First-principles data

[DFT-r2SCAN] Ga4N3P (P-43m): modulus of rigidity (Hill average) = 89.02 GPa, Young's modulus E in the Hill approximation = 223.7 GPa, elastic stiffness constant C11 = 229.8 GPa, elastic stiffness constant C12 = 114.7 GPa, elastic stiffness constant C44 = 119.3 GPa, Poisson's ratio (Voigt–Reuss–Hill average) = 0.257